First-principles data

We ran PBEsol+DMFT on SrNi2V2O8 in R-3, No. 148 and found that its highest long-lived on-site d-electron moment in the paramagnetic (PM) phase is 1.818 μ_B and its max. instantaneous d moment is 1.873 μ_B. We ran r2SCAN meta-GGA on the Au_Ni defect in Zr3CoNiSi3 in Amm2, No. 38 (substitution level 1/6) and found that its energy of substitution is 0.98 eV. We ran SevenNet-0 (machine-learned potential) on the Mg_Nb^{0} defect in MgNbPd6 in P4/mmm, No. 123 (pure-element reservoirs, 32-atom supercell) and found that its E_form is -0.17 eV. When IrZnGa4 in I4/mcm, No. 140 is calculated with r2SCAN+SOC, the density of electronic states g(E) within roughly 0.4 eV on either side of the Fermi level is 0.404 states/eV per atom. We ran DFT (PBEsol) on the V_Au^{0} defect in Y3Au2Ag in P4/mmm, No. 123 (24-atom supercell) and found that its density of electronic states g(E) within roughly 0.4 eV on either side of the Fermi level is 0.785 states/eV per atom. We ran HSE06 hybrid DFT on a (100) slab of VMoTaO6 in P-42_1m, No. 113 (7.1 Å thick film) and found that its net magnetization is 0.22 μ_B/atom. We ran HSE06 hybrid DFT on the Al_Zn defect in Mg3Cd2ZnS6 in P3m1, No. 156 (substitution level 1/4) (remark: doubtful) and found that its total magnetization of the cell is 0.000 μ_B and its maximum local spin moment is 0.000 μ_B. When the La_Ba defect in BaMg2Si2 in I4/mmm, No. 139 (substitution level 1/5) is calculated with r2SCAN meta-GGA, the energy of substitution is -0.16 eV. When NaBi2NbO6 in P2_1/c, No. 14 is calculated with MACE-MPA-0 (machine-learned potential) (remark: without LO-TO splitting), the highest optical phonon frequency at Γ is 653 cm⁻¹. We ran r2SCAN meta-GGA on the Sb_Zn defect (4-fold site) in Zn3Ga2Si3N8 in Cmm2, No. 35 (substitution level 1/6) and found that its length of lattice vector a is 6.199 Å, its lattice constant b is 6.220 Å, its unit-cell edge length c is 9.230 Å, its average distance from the dopant site to its 4 nearest neighbors is 2.373 Å and its ΔV/V (per-atom volumes) is 3.743 %. When Rb2Li2SeTe in P4mm, No. 99 is calculated with DFT (PBEsol), the calculated electronic band gap is 2.22 eV. When Cu2GeSe3 in Cmc2_1, No. 36 is calculated with DFT (PBEsol), the bulk modulus is 70 GPa. We ran r2SCAN meta-GGA on a (110) slab of pyrite-type GeN2 in Pa-3, No. 205 (9.9 Å thick film) and found that its work function φ is 5.12 eV. When the (101) surface of Rb2TcCl2Br4 in I4/mmm (17.5 Å film) is calculated with r2SCAN meta-GGA, the average nearest-neighbour interatomic distance is 2.676 Å, the separation of the film's two opposite outermost atomic planes is 14.78 Å and the shortest interatomic distance is 2.345 Å. We ran r2SCAN+D3(BJ)-ATM on the Cl_Se defect (site 4 of 6) in ordered PtSe1.2Te0.8 in P3m1, No. 156 (substitution level 1/18) (remark: doubtful: it includes the strain energy of another functional's geometry) and found that its energy of substitution is 0.24 eV. We ran PET-MAD-S 1.6 (machine-learned potential) on the (110) surface of MgPd2Sb in Fm-3m (4.6 Å film) and found that its E_surf is 0.77 J/m². When vanadium substituting for Sn in Cd2SnO4 in Pbam, No. 55 (substitution level 1/4) is calculated with PBEsol+U, the total magnetization of the cell is 1 μ_B and the maximum local spin moment is 1.037 μ_B. We ran HSE06 hybrid DFT on the Al_Zn defect in Ir2Zn2Ga in P4/mbm, No. 127 (substitution level 1/12) and found that its energy of substitution is -0.83 eV. We ran BLYP on Hf5ZrZn2P2 in Cm (remark: doubtful: it includes the strain energy of another functional's geometry) and found that its formation energy per atom is -0.49 eV atom⁻¹. When a (001) slab of TiNiAl2 in Cmcm, No. 63 (15.6 Å thick film) is calculated with MEAM (force field), the E_surf is 1.90 J/m². We ran optB88-vdW on PtNi7Ge8 in Cm, No. 8 and found that its density of electronic states g(E) within roughly 0.4 eV on either side of the Fermi level is 0.329 states/eV per atom. We ran GW (G0W0@r2SCAN) on the Co_Cr defect in MgMnCr4Se8 in I-4m2, No. 119 (substitution level 1/8) and found that its calculated maximum bandgap in the neighbourhood of the Fermi energy is 1.438 eV and its calculated E_LUMO − E_HOMO is 1.438 eV. We ran DFT (PBEsol) on Ag6InGa8 in R-3 (remark: doubtful) and found that its density of electronic states g(E) within roughly 0.4 eV on either side of the Fermi level is 0.275 states/eV per atom. When Pt4ZnCd2Al in Fmm2, No. 42 is calculated with r2SCAN meta-GGA, the density of electronic states g(E) within roughly 0.4 eV on either side of the Fermi level is 0.235 states/eV per atom and the mixing energy relative to Pt4Zn3Al and Pt4Cd3Al in the I4/mmm structure is 50.99 meV atom⁻¹.